Calculations on the reaction Si-N + HCl → Si-Cl + H-N of one molecule with one Si-N bond in SiN:H (Si-rich, amorphous, H content 13 at.%, model Si₅₂N₅₆H₁₆) (at one 1.76 Å bond picked for a low product, with the attacked Si bonded to 1 H, 2 N and 1 Si, and the leaving N to 3 Si at angles of 119° and 125° to the bond) with transition-state theory on r²SCAN+rVV10 (remark: not checked against measurements; the glass is a bond-switching model; the highest of 2 saddles; leaves out any barrier to the bond's final parting; a higher saddle may lie on the way; no tunnelling or back reaction) yield a log10 of the pre-exponential factor in s⁻¹ at 25 °C, including the zero-point contribution of 10.3, an intrinsic rate constant at 400 °C with the molecule in place at the bond (log10 of the value in s⁻¹) of 3.9, a reaction rate per bond at 400 °C in equilibrium with a gas reservoir at 1 bar (log10 of the value in s⁻¹) of -0.6, a log10 of the pre-exponential factor in s⁻¹ at 400 °C, including the zero-point contribution of 11.0, an intrinsic rate constant at 900 °C with the molecule in place at the bond (log10 of the value in s⁻¹) of 7.1 and a reaction rate per bond at 900 °C in equilibrium with a gas reservoir at 1 bar (log10 of the value in s⁻¹) of 1.8.